Task: estimate the r2SCAN+rVV10 result for the short-circuited CoSi2(001)/wz-AlN(0001)/CoSi2(001) heterostructure with each electrode terminated by its Co plane (8 cation planes thick, fluorite-type CoSi2 strained to fit the film, abrupt single-domain model, at the interface that the polarization points toward) (remark: not checked against measurements; an electrode reconstructed).
Answer: areal number density of film N to electrode Co contacts 4.8 per nm², d_min(N_film–Co_electrode) 2.11 Å, average N–Co contact length (N in the film, Co in the electrode) 2.11 Å, areal number density of film Al to electrode Co contacts 14.4 per nm², d_min(Al_film–Co_electrode) 2.28 Å and average Al–Co contact length (Al in the film, Co in the electrode) 2.42 Å